First-principles data

Q: What does DFT (r2SCAN) give for YZn2In in Pmma?
A: The mean Bader charge (Y) is 1.53 e, the mean Bader charge (Zn) is -0.37 e and the mean Bader charge (In) is -0.78 e.

Q: What does DFT (r2SCAN) give for Nb2Au2Al in Cmmm?
A: The nearest neighbours (Au–Al) is 2.53 Å and the nearest neighbours (Nb–Nb) is 2.73 Å.

Task: estimate the r²SCAN+rVV10 result for Rb3SbH2 in P-1, triclinic.
Answer: hole mass (along b) 1.4 m_e and hole mass (along a) 5.8 m_e

Q: What does r²SCAN+rVV10 give for Cs2KPaSe4 in P2/m, monoclinic?
A: The nearest neighbours (Pa–Se) is 2.69 Å, the nearest neighbours (K–Se) is 3.22 Å and the nearest neighbours (Cs–Se) is 3.48 Å.